Simulation summary

We ran r2SCAN ΔSCF on r2SCAN+rVV10 geometries on a C atom (bonded to 2 H, C and Zn) of intact adsorbed ZnEt2 on bare m-HfO2(001) surface (coverage 0.95 per nm²) (remark: not checked against measurements; the surface is metastable, as it has a lower form) and found that its CLS of C 1s relative to C bonded to 2 H, C and Zn in diethylzinc vapour is -0.31 eV, its initial-state part of the C 1s binding-energy shift relative to C bonded to 2 H, C and Zn in gaseous diethylzinc is 0.94 eV and its final-state (screening) part of the C 1s shift (relative to C bonded to 2 H, C and Zn in gaseous ZnEt2) is -1.25 eV.